Computed values

Formula & Symmetry & System & Functional & Remark & Result \\
\hline
lithium calcium gallium phosphide (LiCaGaP2) & No. 119 & - & HSE06@PBE & - & computed E_g^dir 1.605 eV \\
InGa2AlO6 & R3 & - & DFT-PBE & - & direction-averaged hole mass m_h (harmonic mean) 1.686 m_e \\
beryllium fluoride & No. 225 & - & DFT-PBE & doubtful: it includes the strain energy of another functional's geometry & energy difference ΔE with respect to the P3121 phase 922.9 meV per atom \\
lanthanum nickel oxide (La2NiO4) & No. 69 & - & DFT-PBE & doubtful & direction-averaged hole mass m_h (harmonic mean) 0.530 m_e \\
HfSSe & P3m1 & -3% biaxial strain in the (0001) plane & PBE+D3(BJ) & without LO-TO splitting & highest Γ-point phonon frequency 324 cm^-1 \\
bismuth iron aluminum oxide (Bi2FeAlO6) & No. 146 & biaxial ε_∥ = +1.5%, (0001) plane & DFT-PBE & - & maximum atom-resolved spin moment 3.952 Bohr magnetons; strain energy per atom 4.880 meV per atom; average of the two in-plane principal stresses (tension taken as positive) 4.477 GPa \\
ordered InAs0.5Sb0.5 & No. 115 & - & DFT-PBE & - & E_f -0.17 eV per atom \\
hafnium zirconium titanium oxide (Hf2ZrTiO8) & No. 6 & biaxial ε_∥ = -1.5%, (001) plane & DFT-PBEsol & - & strain energy per atom 3.695 meV per atom; average of the two in-plane principal stresses (tension taken as positive) -3.362 GPa \\
3C-silicon carbide & - & - & DFT-r2SCAN & doubtful: it includes the strain energy of another functional's geometry & energy difference ΔE with respect to the P3m1 phase -0.73 meV per atom \\
yttrium scandium indium nitride (Y2ScInN4) & No. 12 & -1.2% [001] uniaxial strain & r2SCAN0 & - & computed VBM–CBM gap 2.97 eV \\
Fe-Ru compound Fe7Ru & No. 229 & - & DFT-PBE & - & net magnetic moment μ 2.11 μ_B/atom \\
SnSSe & No. 156 & -1.2% [1-100] uniaxial strain & PBE+D3(BJ) & - & CBM effective mass 0.32 m_e \\